r2SCAN's bands fitted to HSE06's (with spin-orbit coupling) run on Sn13Te10S3 in #146, temperature: 300, bands: hse06, carriers: holes, doping: 19 finished: electronic band gap used (HSE06 hybrid functional, spin-orbit effects included) = 0.30 eV
r2SCAN's bands fitted to HSE06's (with spin-orbit coupling) run on ScSiTe3 in R-3, temperature: 600, bands: hse06, carriers: electrons, doping: 19 finished: electronic band gap used (HSE06 hybrid functional, spin-orbit effects included) = 1.09 eV